First-principles data

Within r²SCAN, GaInMg5 (P4/mmm, #123) is found to have a density of 3.234 g/cm^3, an average nearest-neighbor distance of 2.886 Å, a length of lattice vector a of 4.554 Å, a c lattice constant of 7.577 Å and a mean distance d_avg of the 8 nearest atoms from the Ga site of 2.771 Å.
Ga2S5 (I4/m, #87) was studied in r²SCAN, where its density equals 3.348 g/cm^3, its length of lattice vector a equals 6.930 Å, its c lattice constant equals 6.192 Å and its first-shell ⟨d⟩ at the S site equals 2.343 Å.